{"compound": "wurtzite ZnO", "space_group": "P63mc", "system": "Mn migration by the interstitial mechanism, path: the lowest for long-range travel, charge +2", "method": "HSE", "remark": "a rival form or path lies close; the supercell may bias an open shell's anisotropy; not checked against measurements", "rate of change of the diffusion barrier with equibiaxial tensile strain in the (001) plane [meV/%]": -18, "lowest (signed) strain coefficient of the migration energy among orientations, under uniaxial tension along [100] [meV/%]": -41, "highest change in migration barrier per unit tensile strain over all orientations, uniaxial stress along [100] [meV/%]": 16}